Simulation summary

## amorphous 2:1:3 indium-gallium-zinc oxide, Zn atom (bonded to 4 O; 3.49 Å from the defect) at interstitial H (charge -1; as a hydroxyl; nearest metals Zn at 2.5 Å, Zn at 2.6 Å, In at 2.7 Å, In at 2.9 Å and Zn at 2.9 Å)
r2SCAN results
remark: not checked against measurements; a learned potential made the glass; it may ionize in a larger cell; metals trap two of the electrons, and in HSE06 such forms are almost never as stable as charge +1; without the cell's charged background, about 0.2 eV higher per unit of positive charge; with the core hole its sign may differ
initial-state Zn 1s core-level binding energy shift relative to the Zn average in the defect-free film: -0.12 eV
initial-state chemical shift of the Zn 1s XPS binding energy from the same atom's defect-free value: -0.08 eV

## amorphous InGaZnO4, O atom (bonded to 4 In; 3.09 Å from the defect) at interstitial H (charge +1; as a hydroxyl; nearest metals In at 2.4 Å, In at 2.7 Å, Zn at 2.8 Å, Ga at 2.8 Å and In at 2.9 Å)
LAK on r²SCAN geometries results
remark: such values missed their lab check; a learned potential made the glass
oxygen-17 quadrupolar coupling C_Q: 2.27 MHz

## the Rh adatom on Si-terminated MnP-type RhSi(001), ideal cut, lowest-energy termination
r²SCAN + transition-state theory with r²SCAN vibrations results
remark: this method missed its lab check on pure metals' adatoms; its lowest form is Si vacancy plus Si adatom plus Rh adatom; may depend on the cell's size; may not be converged with the cell's size; this ideal face wouldn't be stable in equilibrium
log₁₀(D$_{∥}$ / cm² s⁻¹) of the defect at 300 °C, parallel to [010]: -8.7
decimal logarithm of the thickness-weighted surface mass diffusivity δD in cm³/s at 100 °C, [010] direction, in the stoichiometric crystal: -24.1
decimal logarithm of the thickness-weighted surface mass diffusivity δD in cm³/s at 300 °C, [010] direction, in the stoichiometric crystal: -19.8
decimal logarithm of the thickness-weighted surface mass diffusivity δD in cm³/s at 400 °C, [010] direction, in the stoichiometric crystal: -18.7

## the reaction CH3CHOH* → CH2CHOH* + H* on Cu(111)
harmonic transition-state theory on rev-vdW-DF2 results
remark: this method missed its lab check on barriers
base-10 logarithm of the forward reaction rate constant in s⁻¹ at 200 °C: 7.3
base-10 logarithm of the forward reaction rate constant in s⁻¹ at 300 °C: 8.5
base-10 logarithm of the forward reaction rate constant in s⁻¹ at 400 °C: 9.4
log10 of the reverse rate constant in s⁻¹ at 300 °C, per site at unit coverages: 6.7

## AlMe3 adsorbed on amorphous SiO2 with 4.1 OH per nm², molecularly adsorbed at 0.69 per nm²
r²SCAN+rVV10 results
remark: one small patch, and a learned potential made the glass; the surface is metastable, as it has a lower form; at best metastable, as a reacted form is lower in r2SCAN+rVV10
q$_{ads}$ (Bader, net): 0.03 e
ΔE$_{vac}$ on adsorption: 0.50 eV

## AlRu in Pm-3m, #221, ruthenium–aluminum divacancy
PBEsol results
remark: the same calculation in r2SCAN missed its lab check on diffusion in compounds; its lowest form is 2 × Ru vacancy plus Ru on Al's site; a lower path may exist; uses lower magnetic states in which it wasn't relaxed
activation energy for migration: 2.31 eV
diffusion activation energy Q, E$_{f}$ + E$_{m}$, stoichiometric composition at 300 °C: 6.14 eV
migration barrier relative to the lowest metastable state along the path: 2.12 eV
energy of the migration saddle point above the unreconstructed defect configuration: 1.41 eV

## dissociative electron attachment to gas-phase ZrF(NH$_{2}$) yielding Zr(NH$_{2}$)⁻ + F
r²SCAN-D4//ωB97X-D3(BJ) results
remark: not checked against measurements; a ground state's spin is unsure
thermodynamic threshold energy at 0 K: 6.29 eV

## gas-phase reaction HfCp(NMe2)3 → HfCpH(NMe2)2 + MeN=CH2
r²SCAN-D4//PBE0-D3(BJ) results
remark: not checked against measurements
one-step activation enthalpy at 298 K: 189.6 kJ mol⁻¹

## bare, unpassivated NiSi(010) (space group No. 62, Pnma setting, b shortest), C atom (bonded to 2 H, C and Al, and to Ni of the surface) of intact adsorbed AlEt3, areal coverage of 0.89 per square nanometer
RPBE ΔSCF on r²SCAN+rVV10 geometries results
remark: not checked against measurements; the thin slab distorts; the surface is metastable, as it has a lower form; at best metastable, as a reacted form is lower
core-level C 1s binding-energy shift (relative to C bonded to 2 H, C and Al in gaseous AlEt3, after adding the adsorbate-free surface's work function): -1.06 eV

## Ti$_{2}$N in P4$_{2}$/mnm, #136, interstitial oxygen atom (O$_\text{i}$), lowest-energy site, O coordinated by 6 Ti and 2 N, relative to gas-phase O$_{2}$
r²SCAN+rVV10 on rescaled r²SCAN geometries results
remark: not checked against measurements
energy of solution ΔE$_{sol}$ (ZPE not included): -4.46 eV
heat of solution with the ZPE correction calculated in r2SCAN: -4.44 eV

## reaction Mo(acac)* → Mo* + acac* on Mo(111), acac: acetylacetonate
optB88-vdW//rev-vdW-DF2 results
remark: this method puts whole depositions too far uphill
reaction energy at infinite separation of the adsorbed species: -0.13 eV

## free pair of neutral argon and iron atoms, lowest-energy state found, with respect to the isolated atoms
scalar-relativistic ωB97M-V results
remark: not checked against measurements
potential energy of interaction with the atoms 0.2 Å apart: 8921.2 eV
potential energy of interaction with the atoms 0.25 Å apart: 5583.8 eV
potential energy of interaction with the atoms 0.3 Å apart: 3648.8 eV
potential energy of interaction with the atoms 0.35 Å apart: 2453.9 eV
potential energy of interaction with the atoms 0.4 Å apart: 1702.9 eV
potential energy of interaction with the atoms 0.45 Å apart: 1224.3 eV